First-principles data

HSE06 gives Ba3LaAg4 [P4/mmm] a calculated band gap E<sub>g</sub> of 0.00 eV.
HISS gives a (001)-oriented surface of orthorhombic GdLuO<sub>3</sub> (gadolinium lutetium oxide) [Pnma] (8.4 Å film) a calculated band gap E<sub>g</sub> of 5.10 eV.
HISS predicts that the (001) surface of FePt2 [I41/amd] (23.0 Å film) has a calculated band gap E<sub>g</sub> of 0.00 eV.
HSE06@PBE gives a (10-11)-oriented surface of trigonal CaZn<sub>2</sub>P<sub>2</sub> (calcium zinc phosphide) [P-3m1] (9.2 Å film) a calculated band gap E<sub>g</sub> of 1.82 eV.
HISS predicts that the (100) surface of V2Mo5 [C2/m] (9.6 Å film) has a calculated band gap E<sub>g</sub> of 0.00 eV.
HISS predicts that an ultrathin sheet of monoclinic Cd1 I2 O2 Pb2 [C2/m] (1 layer) has a calculated band gap E<sub>g</sub> of 3.78 eV.
HSE06 gives a (100)-oriented surface of tetragonal Be1 C1 N2 [I-4m2] (5.9 Å film) a calculated band gap E<sub>g</sub> of 5.55 eV.
r2SCAN gives monoclinic Ba2 Ge1 O2 S2 [P2<sub>1</sub>/m] a calculated band gap E<sub>g</sub> of 3.30 eV.
LAK predicts that cubic BeCd<sub>3</sub>Se<sub>4</sub> (beryllium cadmium selenide) [P-43m] has a calculated band gap E<sub>g</sub> of 1.78 eV.
r2SCAN gives a (11-20)-oriented surface of trigonal intermetallic AuSnBi [P3m1] (10.5 Å film) a calculated band gap E<sub>g</sub> of 0.00 eV.
HSE06 predicts that orthorhombic HfZrMoSi<sub>2</sub> (hafnium zirconium molybdenum silicide) [Cmmm] has a calculated band gap E<sub>g</sub> of 0.00 eV.
PBEsol gives a (0001)-oriented surface of rhombohedral Pt<sub>3</sub>Te<sub>8</sub> (platinum telluride) [R-3] (7.2 Å film) a calculated band gap E<sub>g</sub> of 0.00 eV.
HSE06 predicts that YWN3 [Cmcm] has a calculated band gap E<sub>g</sub> of 2.15 eV.
WC predicts that a (110)-oriented surface of tetragonal intermetallic Nb<sub>5</sub>Ru<sub>3</sub> [P4/mmm] (9.0 Å film) has a calculated band gap E<sub>g</sub> of 0.00 eV.
r2SCAN predicts that a (11-20) film of LaAg2Zn (about 11 Å thick (on the ordered crystal's own axes), with Li for the outermost Ag) has a calculated band gap E<sub>g</sub> of 0.00 eV.
HISS gives a (100)-oriented film of Sr<sub>2</sub>In<sub>2</sub>O<sub>5</sub> (strontium indium oxide) (about 14 Å thick (on the ordered crystal's own axes), with Ba for the outermost Sr) a calculated band gap E<sub>g</sub> of 3.28 eV.
PBEsol predicts that a (110)-oriented surface of cubic Ag1 At1 [F-43m] (11.7 Å film) (remark: doubtful: the cells may differ in a second way, such as a distortion that only some of them made, so their differences needn't come from the stated change) has a calculated band gap E<sub>g</sub> of 0.77 eV.
HSEsol gives a (10-10)-oriented film of N1 O2 Zr8 (about 12 Å thick (on the ordered crystal's own axes), with C for the outermost O) a calculated band gap E<sub>g</sub> of 0.00 eV.
HSE03 predicts that B5P2AsSb2 [P1] has a calculated band gap E<sub>g</sub> of 1.41 eV.
HSE06 predicts that a (010)-oriented surface of orthorhombic LaRu<sub>2</sub>AlO<sub>6</sub> (lanthanum ruthenium aluminum oxide) [Pmn2<sub>1</sub>] (11.1 Å film) (remark: doubtful) has a calculated band gap E<sub>g</sub> of 0.37 eV.
HSE12s gives hexagonal intermetallic Ca<sub>2</sub>RhAl<sub>3</sub> [P6<sub>3</sub>/mmc] a calculated band gap E<sub>g</sub> of 0.00 eV.
optPBE-vdW predicts that hexagonal intermetallic Sr<sub>6</sub>PtBi<sub>2</sub> [P-62m] has a calculated band gap E<sub>g</sub> of 0.00 eV.
HSE06 gives Ba2RuO2Se2 [C2/m] a calculated band gap E<sub>g</sub> of 1.59 eV.
PBEsol predicts that the (11-20) surface of In3Al2Sb5 [R3m] (6.8 Å film) (remark: doubtful: the gap is so narrow that the bands may be crossed or inverted) has a calculated band gap E<sub>g</sub> of 0.10 eV.